Simulation summary

[ωB97X-D3(BJ)] gaseous BeMe, name: methylberyllium: interatomic distance d(Be-C) = 1.692 angstrom